DFT results

Rb<sub>2</sub>CuBr<sub>3</sub> [Pnma], neutral missing bromine atom (v<sub>Br</sub>) (site 2 of 3), 48-atom cell
functional: DFT-HSE06
remark: doubtful: the cell, or its vacuum, may be too small for this result
computed widest gap near the Fermi level: 3.163 eV
computed gap between filled and empty levels: 0.000 eV

SrNi<sub>4</sub>P<sub>2</sub>, (001) thin film, about 9 Å thick (on the ordered crystal's own axes), with Ba for the outermost Sr
functional: DFT-PBEsol
mean distance to the nearest neighbour: 2.331 Å
height between the outermost atoms: 8.575 Å
distance from a replaced site to the nearest atom of the rest of the film: 2.997 Å

VHfTaC<sub>3</sub> (100) [I4mm], 6.3 Å film
functional: DFT-r2SCAN
work function: 4.03 eV

Ta<sub>4</sub>Rh<sub>5</sub>, (100) thin film, about 8 Å thick ({110} on the underlying cubic axes), with Ru for the outermost Rh
functional: DFT-PBEsol
work function: 4.01 eV

RbPt<sub>2</sub>Se<sub>2</sub>S [C2/m]
functional: DFT-HSE06
mean electron mass: 0.41 electron masses

Zn<sub>2</sub>Ga<sub>2</sub>Al<sub>3</sub> (100) [C2/m], 11.4 Å film
functional: DFT-HSE06
computed band gap: 0.00 eV

CaLaY2Ru [P4/mmm], neutral La vacancy, 30-atom cell, from the pure elements
functional: DFT-r2SCAN
defect formation energy: 2.27 eV

M-yttrium niobate, tin replacing niobium (Sn<sub>Nb</sub>), 1 in 4
functional: r2SCAN+rVV10
remark: doubtful: it includes the strain energy of another functional's geometry
substitution energy: 6.72 eV